Compound & Space group & System & Theory & Result \\
\hline
rhombohedral CIn$_{4}$Cl$_{6}$O & R3m & pressurized to 1 GPa & G0W0+BSE & refractive index at 589 nm including excitonic effects 2.281 \\
hexagonal Fe$_{2}$CuAuO$_{4}$ & P$\bar{6}$m2 & -1.2% isotropic strain within the (0001) plane & r2SCAN & lattice parameter along the a axis 2.995 angstrom; lattice constant c 12.00 angstrom; crystal density 7.772 g/cm³; ⟨d$_{NN}$⟩ 1.956 angstrom; shortest Au–neighbor distance in the first coordination shell 2.059 angstrom; d$_{max}$ from Au to its first coordination shell 2.059 angstrom \\
monoclinic Cu$_{2}$NiIr & C2/m & - & PBEsol & theoretical bandgap 0.00 eV \\
Ge2Sb4SeTe7 & Pm & +2.25% shear strain between [010] and [001] & r2SCAN+rVV10 & theoretical bandgap 0.28 eV \\